Simulation summary

At the DFT-r2SCAN level, V3Mn4Co (P4/mmm) shows an average atomic basin volume of vanadium from Bader analysis of 11.3 Å3, an average atomic basin volume of manganese from Bader analysis of 13.7 Å3 and an average atomic basin volume of cobalt from Bader analysis of 13.2 Å3.
According to DFT-r2SCAN, RhAuSn4 (Pbam) has an average atomic basin volume of rhodium from Bader analysis of 21.4 Å3, an average atomic basin volume of gold from Bader analysis of 24.2 Å3 and an average atomic basin volume of tin from Bader analysis of 22.1 Å3.